When monoclinic YCuMgTe3 (space group P21/m, No. 11) is calculated with r2SCAN+rVV10, the effective mass of electrons at an angle of 2° to the crystallographic a axis is 0.23 m0, the electron effective mass m_e* along the b direction is 0.25 m0 and the effective electron mass at 2° to the ab-plane normal is 2.2 m0.

When rhombohedral BaMn(BO3)2 (space group R-3, No. 148) is calculated with r2SCAN+U, the effective mass of conduction electrons within the a–b plane is 2.4 m0.

When Na2ZrSb2Se6 (space group C2/m) is calculated with r2SCAN+rVV10, the electron effective mass along [100] is 0.49 m0, the electron effective mass m_e* along the b direction is 1.1 m0 and the effective mass of electrons along the ab-plane normal is 12 m0.

We ran r2SCAN on monoclinic Ca2ZnP2 (space group P21/c, No. 14) and found that its electron effective mass m_e* along the b direction is 0.73 m0, its m_e* (14° from [10−1]) is 0.78 m0 and its effective electron mass at 24° to the ab-plane normal is 1.7 m0.